Computed values

Crystal, Case, Theory, Shortest adsorbate-to-substrate C–Cu bond distance [Å], Longest C–C bond in the adsorbed species [Å]
chd adsorbed on Cu(111), "chd: 1,3-cyclohexadiene", rev-vdW-DF2, 2.31, 1.53